Computed values

Compound	Symmetry	Method	Result
BaPt2Sn2	P21/m	r2SCAN	NN Pt–Sn separation 2.71 Å; NN Ba–Pt separation 3.20 Å
Sc₂AgIn intermetallic	P4/mmm, no. 123	r2SCAN	NN Sc–Ag separation 2.95 Å; NN Sc–In separation 3.09 Å
SrCd₃O₄ (strontium cadmium oxide)	Cmmm, no. 65	r2SCAN	NN Cd–O separation 2.34 Å; NN Sr–O separation 2.46 Å
ScTi₃Ir₄ intermetallic	P4/mmm, no. 123	r2SCAN	NN Ti–Ir separation 2.66 Å; NN Sc–Ir separation 2.79 Å
Ag2 Si1 Sr1 Te4	I222, no. 23	r2SCAN+rVV10	NN Si–Te separation 2.52 Å; NN Ag–Te separation 2.75 Å; NN Sr–Te separation 3.49 Å
BaRh₂SnGe (barium rhodium tin germanide)	I4mm, no. 107	r2SCAN	NN Rh–Ge separation 2.43 Å; NN Rh–Sn separation 2.61 Å; NN Ba–Ge separation 3.50 Å
Sc3Cu2Ga4	C2/m	r2SCAN	NN Cu–Ga separation 2.41 Å; NN Sc–Ga separation 2.82 Å; NN Sc–Cu separation 2.86 Å
RbMg2Cl5	Cmcm	r2SCAN+rVV10	NN Mg–Cl separation 2.43 Å; NN Rb–Cl separation 3.16 Å